{"compound": "45.6 O/nm² at the interface of two hcp Ru(0001) crystals", "system": "lower layer first, close-packed rows parallel", "method": "DFT (r2SCAN)", "remark": "an idealized interface; a lower structure may exist", "mean Bader partial charge of O in the interlayer [e]": -0.94, "smallest distance between an oxygen atom and any ruthenium atom [Å]": 1.91}